Simulation summary

Within learned potential, on a structure that it relaxed and DFT didn't, a (0001) slab of Pt₉Au₅GeB₂ [#157] (slab: large) is found to have an adsorption energy of C by a learned potential, on a structure that it relaxed and DFT didn't of 3.84 eV, an adsorption energy of CH3 by a learned potential, on a structure that it relaxed and DFT didn't of 0.90 eV and an adsorption energy of C less that of CH3 by a learned potential, on a structure that it relaxed and DFT didn't of 2.94 eV.